First-principles data

At the PBEsol on HSE06 geometries level, a Ru-on-Ti substitution in tetragonal strontium titanium trioxide [I4/mcm] (charge -1, spin 1/2, about C4h symmetry, nucleus: Ru with 6 O at 1.99 to 2.03 Å, part of the defect and with the most spin) (remark: transition-metal guests' couplings missed their lab check; some of the distortion may be the host's own; the orbital term is left out, and may be large) shows an isotropic ¹⁰¹Ru hyperfine coupling a of 49.6 MHz and an axial ¹⁰¹Ru hyperfine coupling b (A∥ = a + 2b) of 29.3 MHz.